DFT results

Crystal; Case; Method; Result
monoclinic (P21/c) HfO2 with Mg on 6.25% of the cation sites and compensating vacancies on 3.12% of the O sites; clamped to the polar phase's (001) plane at +2% biaxial strain, in its own lowest orientation, one quasi-random Hf30Mg2O62 cell; r²SCAN+rVV10; "cell volume per cation 34.25 Å³; in-plane film stress, averaged over the two in-plane directions (tensile > 0) 0.5 GPa"
Pca21-phase Hf0.5Zr0.5O2 with yttrium on 6.25% of its cation sites, 1.56% of its O sites vacant to compensate and a further 1.56% vacant without compensation; stress-free, one quasi-random Hf15Zr15Y2O62 cell; r²SCAN+rVV10; "cell volume per cation 33.82 Å³; mean anion polar displacement (fluorite reference) 0.274 angstrom"